Q: What does rigid-ion Morse (force field) give for cassiterite (SnO2) (under biaxial strain of +1.6% in the (001) plane) (remark: without LO-TO splitting)?
A: The highest zone-center phonon is 821 cm-1.
Experimentally, unstrained SnO2 (rutile, P42/mnm) has a highest zone-centre phonon of 782 cm⁻¹ (single crystal, B2g, Raman active).

Q: What does GGA-PBE give for a sheet of GaS (remark: without LO-TO splitting)?
A: The highest zone-center phonon is 357 cm-1.

Task: estimate the GGA-PBEsol result for orthorhombic PdAuAg2 in Pmm2 (remark: without LO-TO splitting).
Answer: highest zone-center phonon 188 cm-1

Task: estimate the MACE-MPA-0 (machine-learned potential) result for Ru6GeSi2 in P-62m (remark: without LO-TO splitting).
Answer: highest zone-center phonon 417 cm-1

Task: estimate the GGA-PBE result for tetragonal Pb2F2ClBr in P4mm (+1.5% uniaxial strain parallel to [100]) (remark: without LO-TO splitting).
Answer: highest zone-center phonon 265 cm-1

Q: What does GGA-PBEsol give for cubic CdCo3O4 in Pm-3m (remark: not the ground state; without LO-TO splitting)?
A: The highest zone-center phonon is 564 cm-1.

Task: estimate the MACE-MPA-0 (machine-learned potential) result for L12 Fe3Pt in Pm-3m (at a pressure of 3 GPa) (remark: without LO-TO splitting).
Answer: highest zone-center phonon 218 cm-1

Q: What does PET-OMat-S+D3(BJ) (machine-learned potential) give for trigonal BiSbS2 in P3m1 (remark: without LO-TO splitting)?
A: The highest zone-center phonon is 263 cm-1.